Simulation summary

Compound, Space group, Theory, Lowest Γ-point phonon frequency excluding acoustic modes (imaginary reported as negative) [cm⁻¹]
W3SSe5, P3m1, GFN1-xTB (tight binding), 22.45
SrAl2O4 (strontium aluminate), Fd-3m, PET-MAD-S 1.6+D3(BJ) (machine-learned potential), 140.4